Simulation summary

formula & space group & system & functional & remark & result \\
\hline
aluminum (Al) & No. 225 & vacancy–F complex (V$_{\mathrm{Al}}$–F$_{\mathrm{i}}$) & PBEsol + defect scattering theory & - & dρ_0/dc (c → 0) 3.39 μΩ cm per at.% \\
Pd$_2$Al$_3$ & No. 164 & N at a vacancy of Pd near Pd on Al's site, substituting one 2d Al atom & RPBE + defect scattering theory & not checked against measurements & isotropic average of the dilute-limit defect resistivity per at.% 34.0 μΩ cm per at.% \\
niobium (Nb) & No. 229 & vacancy–O complex (V$_{\mathrm{Nb}}$–O$_{\mathrm{i}}$) & r2SCAN + defect scattering theory & - & dρ_0/dc (c → 0) 7.61 μΩ cm per at.% \\
zirconium trialuminide (Al$_3$Zr) & No. 139 & vacancy–C complex (V$_{\mathrm{Zr}}$–C$_{\mathrm{i}}$), tetragonal D0₂₃ phase, Pearson symbol tI16 & LAK + defect scattering theory & not checked against measurements; another form has nearly the same energy & isotropic average of the dilute-limit defect resistivity per at.% 38.5 μΩ cm per at.% \\